compound & symmetry & case & functional & result \\
\hline
cubic Mo3Ni & Pm-3n & keeping the Ta3Ni lattice & LDA & N(E) within ~0.2 eV of EF 1.263 states/eV per atom; maximum atom-resolved spin moment 0.000 μB \\
orthorhombic IrNi5 & Cmmm & under biaxial strain of -2.25% in the (010) plane & LDA & N(E) within ~0.2 eV of EF 1.962 states/eV per atom; spin polarization around the Fermi energy -13.53 %; maximum atom-resolved spin moment 0.341 μB \\
Ni4AlAs3 & P-6m2 & - & LDA & N(E) within ~0.2 eV of EF 0.567 states/eV per atom \\
rhombohedral ZrTaC2 & R-3m & - & r2SCAN-L & N(E) within ~0.2 eV of EF 0.287 states/eV per atom; avg. Fermi velocity vF 7.208 10⁵ m/s \\